Formula & Symmetry & Case & Theory & Result \\
\hline
Ba$_{3}$CaHf$_{2}$Se$_{8}$ & P-3m1, #164 & - & evGW0@r2SCAN & calculated band gap 3.26 eV \\
ZrSn3S7Se & R3m & - & ωB97X & calculated band gap 5.78 eV \\
Sn5SSe3Te & R3m & - & HSE06 hybrid DFT & calculated band gap 0.33 eV \\
Au$_{2}$CdGeS$_{4}$ & Pmn2$_{1}$, #31 & on the lattice of Au2ZnGeS4 & HSE06 hybrid DFT & calculated smallest direct gap 2.138 eV \\